DFT results

* aluminum nitride, Zr-S pair (Zr_Al–S_N), charge -1, spin 1/2, about C1 symmetry, nucleus: Al with 4 N at 1.86 to 1.96 Å, 2.68 Å from the atom with the most spin: r²SCAN on HSE06 geometries (remark: the ground state is unsure) quadrupole coupling constant C_Q(²⁷Al) -2.49 MHz, net spin within the atom's Voronoi cell 0.041 electrons